An O atom (bonded to C and Hf, and to Hf of the surface; one of 2 alike) of intact adsorbed Hf(OiPr)4 on OH-terminated m-HfO2(-111) (terminal OH: 2.3 nm⁻², bridging OH: 2.3 nm⁻²) (areal coverage of 0.57 per square nanometer) was studied in r2SCAN ΔSCF on r2SCAN+rVV10 geometries (remark: its lab check passed, but had no case like this), where its O 1s BE (vs. E_vac of the adsorbate-free surface, one-point calibration to experiment) equals 536.25 eV, its ΔE_B(O 1s) relative to the substrate line equals 1.04 eV, its O 1s core-level shift excluding final-state screening, relative to the same line of the substrate equals 0.45 eV and its relaxation contribution to the O 1s chemical shift with respect to the substrate peak equals 0.59 eV.
Within HSE06 ΔSCF on r2SCAN+rVV10 geometries, a surface O atom (bonded to Zr, and to Zr of the adsorbate; accepting an H bond from O; 0.3 Å above the adsorbate-free surface's top heavy atom) beside the adsorbed product of the step O-Zr(C5H5)(NMe2)2* + O3 → O-Zr(C5H5)(NMe2)(NMeCH2-OOOH)* (earlier: ZrCp(NMe2)3 binds at O-H and loses NMe2 as HNMe2) on hydroxylated m-ZrO2(-111) at a bridging OH coverage of 4.5 nm⁻² (areal coverage of 0.75 per square nanometer) (remark: its lab check passed, but had no case like this; the product may have lower forms) is found to have an O 1s BE (vs. E_vac of the adsorbate-free surface, one-point calibration to experiment) of 534.11 eV and a ΔE_B(O 1s) relative to the substrate line of -0.52 eV.
A surface O atom (bonded to H and Al, and to Al of the adsorbate; accepting an H bond from O; level with the adsorbate-free surface's top heavy atom) beside reacted AlMe3 (split into C2H6Al (on Al and O) and CH3 (on Al)) on hydroxylated α-Al2O3(1-102) surface with 4.1 terminal and 4.1 bridging OH groups per nm² (areal coverage of 0.82 per square nanometer) was studied in HSE06 ΔSCF on r2SCAN+rVV10 geometries (remark: its lab check passed, but had no case like this; other products may be lower), where its O 1s BE (vs. E_vac of the adsorbate-free surface, one-point calibration to experiment) equals 538.07 eV and its ΔE_B(O 1s) relative to the substrate line equals 2.31 eV.
Within r2SCAN ΔSCF on r2SCAN+rVV10 geometries, a surface O atom (bonded to Zn, and to In of the adsorbate; accepting an H bond from O; 0.6 Å above the adsorbate-free surface's top heavy atom) beside the adsorbed product of the step O-In(NMe2)2* + H2O → O-In(NMe2)(OH)* + HNMe2 (earlier: In(NMe2)3 monomer binds at O-H and loses NMe2 as HNMe2) on hydroxyl-covered wurtzite-type ZnO(0001) bearing 5.6 bridge-bonded OH groups per square nanometer (areal coverage of 0.92 per square nanometer) (remark: its lab check passed, but had no case like this; the slab has an unscreened polarization field; the slab's own field lowers the top's lines by roughly 0.2 eV against the substrate's; the product may have lower forms) is found to have an O 1s BE (vs. E_vac of the adsorbate-free surface, one-point calibration to experiment) of 531.98 eV, a ΔE_B(O 1s) relative to the substrate line of -1.30 eV and an O 1s core-level shift excluding final-state screening, relative to the same line of the substrate of -1.30 eV.
A surface O atom (bonded to Si, and to Cr of the adsorbate; 0.1 Å above the adsorbate-free surface's top heavy atom) beside the adsorbed product of the step O-CrO2Cl* + H2O → O-CrO2(OH)* + HCl (earlier: CrO2Cl2 binds at O-H and loses Cl as HCl) on SiO2(101) (α-cristobalite, single SiOH: 4.9 nm⁻²) (areal coverage of 0.61 per square nanometer) was studied in HSE06 ΔSCF on r2SCAN+rVV10 geometries (remark: its lab check passed, but had no case like this; the product may have lower forms), where its O 1s BE (vs. E_vac of the adsorbate-free surface, one-point calibration to experiment) equals 537.62 eV and its ΔE_B(O 1s) relative to the substrate line equals -0.34 eV.